DFT results

Calculations on sphalerite-structure GaN:Sc (41.7 at.% of cations) (fully relaxed, single Ga28Sc20N48 SQS) with r²SCAN+rVV10 yield a cell volume divided by the number of cation sites of 25.07 Å3.
Calculations on magnesium-doped ZrO2 in the polar Pca2_1 phase, Mg on 3.12% of cation sites with compensating V_O on 1.56% of O sites ((001) epitaxial film, biaxial strain of -1%, alloy modelled by one Zr31MgO63 SQS, spatially uniform switching via a tetragonal structure) with r²SCAN+rVV10 yield a transition-state cell volume normalised by the number of cation sites of 33.41 Å3 and a calculated band gap (at the transition state) of 4.33 eV.
With r²SCAN+rVV10, we obtain for a zb-GaN supercell with Zn substituted at 12.5% of the cation positions and 4.17% of the N positions emptied to compensate (fully relaxed, single Ga42Zn6N46 SQS) a cell volume divided by the number of cation sites of 23.05 Å3.
With r²SCAN+rVV10, we obtain for scandium-doped Hf0.5Zr0.5O2 in the polar Pca2_1 phase, Sc on 6.25% of cation sites with compensating V_O on 1.56% of O sites ((001) film, equibiaxial strain -1%, one SQS realization (Hf15Zr15Sc2O63), lowest unconstrained path found for polarization switching in 32 f.u.) a transition-state cell volume normalised by the number of cation sites of 33.15 Å3 and a calculated band gap (at the transition state) of 4.10 eV.
Calculations on layered hexagonal phase of Al0.67Sc0.33N with a boron cation fraction of 16.7%, constrained to stay flat (in-plane lattice fixed to that of wurtzite (0001) at +2% biaxial strain, one Al24Sc16B8N48 special quasirandom structure) with r²SCAN+rVV10 yield a cell volume divided by the number of cation sites of 21.59 Å3, a c/a of 1.410 and an average in-plane normal stress, (σ_1 + σ_2)/2, tension positive of -5.4 GPa.
With r²SCAN+rVV10, we obtain for layered hexagonal AlN co-doped with 8.33 cat% Mg and 8.33 cat% Ti, held flat (in-plane lattice fixed to that of wurtzite (0001) at 0% biaxial strain, one Al40Mg4Ti4N48 special quasirandom structure) a cell volume divided by the number of cation sites of 18.88 Å3, a c/a of 1.399 and an average in-plane normal stress, (σ_1 + σ_2)/2, tension positive of -31.1 GPa.
Calculations on Pca21-phase Hf0.5Zr0.5O2 doped with 6.25% Y and 3.12% Ce (cation-site basis) and containing 1.56% compensating O vacancies (O-site basis) (fully relaxed, single Zr15Hf14Y2CeO63 SQS) with r²SCAN+rVV10 yield a cell volume divided by the number of cation sites of 34.07 Å3 and a mean polar shift of the anions from ideal fluorite positions of 0.264 Å.
Calculations on cerium-doped Hf0.5Zr0.5O2 in the polar Pca2_1 phase, Ce on 6.25% of cation sites ((001) epitaxial film, biaxial strain of -1%, alloy modelled by one Hf15Zr15Ce2O64 SQS, spatially uniform switching via a tetragonal structure) with r²SCAN+rVV10 yield a transition-state cell volume normalised by the number of cation sites of 33.56 Å3 and a calculated band gap (at the transition state) of 2.66 eV.
With r²SCAN+rVV10, we obtain for wurtzite Ga0.75Sc0.25N with O on 12.5% of the anion sites and compensating vacancies on 4.17% of the cation sites (stress-free, one quasi-random Ga34Sc12N42O6 cell, lowest unconstrained path found for polarization reversal in 48 formula units) a transition-state cell volume normalised by the number of cation sites of 24.57 Å3, an axial ratio c/a at the transition state of 1.597 and a calculated band gap (at the transition state) of 2.56 eV.
Calculations on the polar orthorhombic Pca21 phase of ZrO2 in which strontium replaces 6.25% of the cations, filling consecutive cation planes normal to c one at a time, and 3.12% of the oxygen atoms are removed for charge balance (Zr30Sr2O62 periodic cell, no epitaxial constraint, relaxed lattice) with r²SCAN+rVV10 yield a cell volume divided by the number of cation sites of 34.42 Å3 and a mean polar shift of the anions from ideal fluorite positions of 0.285 Å.
With r²SCAN+rVV10, we obtain for polar orthorhombic (Pca21) ZrO2 with Ce on 12.5% of the cation sites (stress-free, one quasi-random Zr28Ce4O64 cell, uniform polarization reversal with oxygen crossing the cation planes, through Pbcm) a transition-state cell volume normalised by the number of cation sites of 34.00 Å3 and a calculated band gap (at the transition state) of 2.29 eV.
Calculations on HfO2, polar orthorhombic phase (Pca21) ((101) film, biaxial strain ε = +2%, lowest-lying unconstrained +P to −P path found, 32 f.u.) with r²SCAN+rVV10 yield a transition-state cell volume normalised by the number of cation sites of 33.92 Å3 and a calculated band gap (at the transition state) of 4.89 eV.
Calculations on tetragonal (P42/nmc) Hf0.5Zr0.5O2 with Ge on 6.25% of the cation sites (clamped to the polar phase's (001) plane at -3% biaxial strain, in its own lowest orientation, one quasi-random Hf15Zr15Ge2O64 cell) with r²SCAN+rVV10 (remark: the tetragonal cell is distorted, and is tetragonal only on average) yield a cell volume divided by the number of cation sites of 32.85 Å3 and an average in-plane normal stress, (σ_1 + σ_2)/2, tension positive of -8.3 GPa.
Calculations on layered hexagonal AlN (constrained planar) with 8.33% of the cations replaced by B in complete columns along the c axis (Al44B4N48 periodic cell, no epitaxial constraint, relaxed lattice) with r²SCAN+rVV10 yield a cell volume divided by the number of cation sites of 18.82 Å3 and a c/a of 1.304.
With r²SCAN+rVV10, we obtain for wurtzite GaN with Ca on 4.17% of the cation sites and Ta on 2.08% of the cation sites (stress-free, one quasi-random Ga45Ca2TaN48 cell) a cell volume divided by the number of cation sites of 23.18 Å3, a c/a of 1.622 and a mean wurtzite internal parameter u of 0.3777.
With r²SCAN+rVV10, we obtain for wurtzite Al0.75Sc0.25N with B on 2.08% of the cation sites (stress-free, one quasi-random Al35Sc12BN48 cell, lowest unconstrained path found for polarization reversal in 48 formula units) a transition-state cell volume normalised by the number of cation sites of 22.42 Å3, an axial ratio c/a at the transition state of 1.528 and a calculated band gap (at the transition state) of 3.22 eV.
Calculations on Y-substituted wurtzite AlN (8.33% cation-site substitution) (zero external stress, single Al44Y4N48 SQS cell, lowest-lying free (unconstrained) switching path found, 48-f.u. cell) with r²SCAN+rVV10 yield a transition-state cell volume normalised by the number of cation sites of 22.20 Å3, an axial ratio c/a at the transition state of 1.606 and a calculated band gap (at the transition state) of 3.90 eV.
Calculations on wurtzite AlN with B on 4.17% of the cation sites ((0001) film at +2% biaxial strain, one quasi-random Al46B2N48 cell, lowest unconstrained path found for polarization reversal in 48 formula units) with r²SCAN+rVV10 yield a transition-state cell volume normalised by the number of cation sites of 21.11 Å3, an axial ratio c/a at the transition state of 1.569 and a calculated band gap (at the transition state) of 4.20 eV.
With r²SCAN+rVV10, we obtain for monoclinic ZrO2 (P21/c) alloyed with La and Ta at 6.25% and 6.25% of the metal sites, respectively (in-plane lattice fixed to the polar phase's (001) plane at +2% biaxial strain, most stable orientation of this phase, one Zr28La2Ta2O64 special quasirandom structure) a cell volume divided by the number of cation sites of 35.88 Å3 and an average in-plane normal stress, (σ_1 + σ_2)/2, tension positive of 0.2 GPa.
Calculations on zinc blende GaN with Gd on 25% of the cation sites (stress-free, one quasi-random Ga36Gd12N48 cell) with r²SCAN+rVV10 yield a cell volume divided by the number of cation sites of 25.79 Å3.
Calculations on Mg-doped antipolar orthorhombic Pbca Hf0.5Zr0.5O2 with 3.12% Mg on the cation sites and 1.56% charge-compensating O vacancies on the O sites (in-plane lattice fixed to the polar phase's (001) plane at -2% biaxial strain, most stable orientation of this phase, one Zr16Hf15MgO63 special quasirandom structure) with r²SCAN+rVV10 yield a cell volume divided by the number of cation sites of 33.25 Å3 and an average in-plane normal stress, (σ_1 + σ_2)/2, tension positive of -0.3 GPa.
Calculations on zinc blende AlN with compensating vacancies on 4.17% of the cation sites and compensating vacancies on 4.17% of the N sites (stress-free, Al46N46 cell) with r²SCAN+rVV10 yield a cell volume divided by the number of cation sites of 21.03 Å3.
With r²SCAN+rVV10, we obtain for Gd-substituted wurtzite GaN (8.33% cation-site substitution) ((0001)-oriented film at -3% epitaxial strain, biaxial, one Ga44Gd4N48 special quasirandom structure, uniform switching through the hexagonal layered (h-BN-type) phase) (remark: 4f levels left out) a transition-state cell volume normalised by the number of cation sites of 25.52 Å3, an axial ratio c/a at the transition state of 1.907 and a calculated band gap (at the transition state) of 1.73 eV.
With r²SCAN+rVV10, we obtain for polar orthorhombic (Pca21) Hf0.5Zr0.5O2 with Gd on 6.25% of the cation sites and compensating vacancies on 1.56% of the O sites ((111) film at -3% biaxial strain, one quasi-random Hf15Zr15Gd2O63 cell, uniform polarization reversal with oxygen crossing the cation planes, through Pbcm) (remark: 4f levels left out) a transition-state cell volume normalised by the number of cation sites of 32.37 Å3 and a calculated band gap (at the transition state) of 3.84 eV.